Computed values

compound & symmetry & method & result \\
\hline
In$_{2}$CrO$_{3}$ & P$\bar{1}$, No. 2 & r2SCAN+U & magnetization M 0.00 Bohr magnetons per atom \\
Li$_{3}$AlSiO$_{4}$(CO$_{3}$) & P2$_{1}$/m, No. 11 & DFT-HSE06 & magnetization M 0.00 Bohr magnetons per atom \\
GeSi & R-3m & AFQMC on cohesion (against r2SCAN+rVV10) & cohesive energy correction ΔE$_{coh}$ from AFQMC -0.04 eV atom⁻¹ \\
SbBSeS$_{3}$ & Cmcm, No. 63 & r2SCAN+rVV10 & theoretical density 4.08 g/cm^3; decomposition energy (negative if stable) 282 meV per atom; E$_{coh}$ 3.58 eV atom⁻¹; DOS at the Fermi level 0.22 per eV per atom \\
CuAlCrO4 & C2/c & r2SCAN+U & maximum local magnetic moment 2.39 Bohr magnetons; magnetization 0.34 T; E(lowest non-FM order) − E(FM) -74 meV per magnetic atom \\
modified pyrochlore RbFe$_{2}$F$_{6}$ & - & r2SCAN+U & E$_{f}$ -2.75 eV atom⁻¹ \\
BaNi$_{2}$Al & Pmmn, No. 59 & DFT-r2SCAN & E$_{f}$ -0.28 eV atom⁻¹ \\
V$_{3}$Ni$_{2}$Si & Fd$\bar{3}$m, No. 227 & DFT-r2SCAN & shear elastic modulus 110 GPa; E 279 GPa \\